Compound; Case; Theory; Aluminum-27 nuclear quadrupole coupling eQV_zz/h [MHz]; net unpaired spin inside the atomic Voronoi polyhedron [electrons]
sapphire (Al2O3); iron interstitial, charge +3, spin 1/2, about Ci symmetry, nucleus: Al with 6 O at 1.80 to 1.97 Å and 1 Fe at 2.27 Å, 2.27 Å from the atom with the most spin, mean of 2 alike; r²SCAN on HSE06 geometries; -1.74; -0.002